NiAg2Al4 intermetallic [I4mm, no. 107], (100) facet, thickness t = 5.7 Å
functional: DFT-PBEsol
remark: doubtful: the cells may differ in a second way, such as a distortion that only some of them made, so their differences needn't come from the stated change
electronic density of states near the Fermi level (within about 0.2 eV): 0.366 states/eV per atom

sodium magnesium indium selenide NaMg2InSe4 [I-42m, no. 121]
functional: PET-MAD-S 1.6 (machine-learned potential)
formation enthalpy: -1.2 eV/atom

yttrium platinum antimonide Y2Pt9Sb [P4/mmm, no. 123], Ti on the Y site (Ti_{Y}), 1/4 substitution
functional: HSE03
electronic density of states near the Fermi level (within about 0.4 eV): 0.364 states/eV per atom

Hf2Pt3Se5Te5 [Cm, no. 8]
functional: r²SCAN+D3(BJ)
lattice parameter a: 32.24 Å
b: 3.815 Å
unit-cell parameter c: 6.338 Å

Ga3P2As [Cc, no. 9], neutral antisite As on the P sublattice (As_{P}) (site 1 of 2), relative to the pure elements, supercell of 36 atoms
functional: r²SCAN+D3(BJ)
formation enthalpy: 0.2 eV

Ru2Co3 intermetallic [C2/m, no. 12], (100) facet, thickness t = 10.9 Å
functional: DFT-HSE06
electronic density of states near the Fermi level (within about 0.2 eV): 0.408 states/eV per atom
electron spin polarization in an energy window around EF: -26.74 %
max. atomic spin moment ms: 2.287 μB

silver palladium indium antimonide Ag3Pd3InSb [Imm2, no. 44]
functional: DFT-HSE06
remark: doubtful: the cell and its end members may not have kept one structure
Ag6InSb–Pd6InSb mixing energy (I4/mmm endmembers as reference): -80.27 meV per atom

Nb2W8Mo intermetallic [C2/m, no. 12], (100) facet, thickness t = 15.6 Å
functional: DFT-PBEsol
E_surf: 3.6 J m⁻²

Ta8Nb intermetallic [I4/mmm, no. 139], (110) facet, thickness t = 20.9 Å
functional: DFT-PBEsol
electronic density of states near the Fermi level (within about 0.2 eV): 1.357 states/eV per atom

SmTl3 intermetallic [Pm-3m, no. 221], (111) facet, thickness t = 8.2 Å
functional: DFT-PBEsol
net spin moment: 1.5 Bohr magnetons per atom

tantalum niobium vanadium sulfide TaNb2VS10 [Pm, no. 6]
functional: HSE06+D3
computed band-gap energy: 1.5 eV

scandium titanium arsenide Sc2TiAs3 [I4/mmm, no. 139], (110) facet, thickness t = 8.0 Å
functional: DFT-r2SCAN
E_surf: 0.7 J m⁻²

Hf2ZrC2 [R-3m], N substituting for C, 1 in 14
functional: HSEsol
electronic density of states near the Fermi level (within about 0.4 eV): 0.378 states/eV per atom

Ru2Cu3Pt5Al4 intermetallic [Amm2, no. 38]
functional: r²SCAN+SOC
remark: doubtful: it includes the strain energy of another functional's geometry
RuCu4Al2–RuPt4Al2 mixing energy (I4mm endmembers as reference): -131.8 meV per atom

ordered Mg0.5Cd0.25Zn0.25S [I-42m, no. 121], Ag on the Cd site (Ag_{Cd}), 1/5 substitution
functional: Hartree-Fock
net spin magnetization integrated over the cell: 1 μB
max. atomic spin moment ms: 0.605 μB

zirconium tantalum molybdenum carbide Zr2TaMoC4 [P1, no. 1], neutral H interstitial defect (H_{i}), 32-atom host supercell
functional: MS-B86bl
electronic density of states near the Fermi level (within about 0.4 eV): 0.297 states/eV per atom

ordered In1.5Al0.5O3 [R-3, no. 148], Cd on the Al site (Cd_{Al}) (site 1 of 2), 1/4 substitution
functional: DFT-r2SCAN
net spin magnetization integrated over the cell: 1 μB
max. atomic spin moment ms: 0.099 μB

ordered PdNiGe1.25Si0.75 [Pm, no. 6], Al on the Ni site (Al_{Ni}) (next to 5 Ge, 3 Ni, 1 Pd and 1 Si), 1/8 substitution
functional: SevenNet-l3i5 (machine-learned potential)
substitutional energy: 1.0 eV

barium iridium zinc nitride Ba2IrZnN [P4/mmm, no. 123]
functional: AM05
remark: doubtful: it includes the strain energy of another functional's geometry
formation enthalpy: -0.3 eV/atom

ordered W0.5Mo0.5SeTe, neutral missing Te atom (v_{Te}) in a sheet, 36-atom host supercell
functional: DFT-HSE06
remark: doubtful
conduction band minimum below the vacuum level: 3.9 eV

Ca4Pd3AuAl4Ge4 [R3m, no. 160]
functional: DFT-r2SCAN
remark: doubtful
CaPdAlGe–CaAuAlGe mixing energy (R3m endmembers as reference): -7.253 meV per atom

PdNiGa intermetallic [P4/nmm, no. 129], Fe on the Pd site (Fe_{Pd}), 1/8 substitution
functional: PET-OMat-S (machine-learned potential)
substitutional energy: 1.4 eV

gallium aluminum telluride Ga2AlTe3 [C2/m, no. 12]
functional: r²SCAN+D3(BJ)
formation enthalpy: -0.4 eV/atom

Cd3Hg3S4Se2 [P3m1, no. 156], neutral missing Cd atom (v_{Cd}) (next to 3 S and 1 Se), relative to the pure elements, supercell of 36 atoms
functional: PET-OMat-S (machine-learned potential)
formation enthalpy: 3.5 eV